{"formula": "otherwise clean adatom-reconstructed Si(111)-2×2 surface", "case": "reaction H* + H* → H2(g) (recombinative desorption) at an adatom and the nearest rest atom (Si-H and Ge-H), 1.54 nm² surface cell", "xc": "transition-state theory on rev-vdW-DF2//r2SCAN+rVV10", "remark": "r2SCAN+rVV10 missed its lab check on barriers", "lg(k/s⁻¹) at 400 °C": 0.6, "lg(k/s⁻¹) at 600 °C": 3.6, "lg(k/s⁻¹) at 800 °C": 5.4, "lg(k/s⁻¹) at 1000 °C": 6.7}
{"formula": "non-crystalline SiO₂ with 4.1 surface OH per nm²", "case": "reaction O-SiCl3* + H2O → O-SiCl2(OH)* + HCl (co-reactant's ligand exchange; following O-H* + SiCl4 → O-SiCl3* + HCl; the grafted Si is bonded to one O of the surface), 1.45 nm² surface cell", "xc": "transition-state theory on ωB97M-V//r2SCAN+rVV10 with a CCSD(T) cluster correction", "remark": "r2SCAN+rVV10 missed its lab check on barriers; a higher saddle may lie on the way; one patch of a glass that a learned potential made", "log10(k/s⁻¹) from the adsorbed state at 300 °C": 2.8, "log10(k/s⁻¹) from the adsorbed state at 400 °C": 3.9}